the reaction Mo(C6H6)* → Mo* + C6H6* on Mo(110) precovered with 10.7 O per nm², 1.12 nm² cell; harmonic transition-state theory on RPBE//rev-vdW-DF2 (remark: the layer rearranges into a higher form than its reference, and a lower one may exist; the layer has a lower arrangement that the search missed; only an estimate, as no saddle converged); log10 of the backward rate constant in site⁻¹ s⁻¹ at 300 °C and unit coverages: 9.6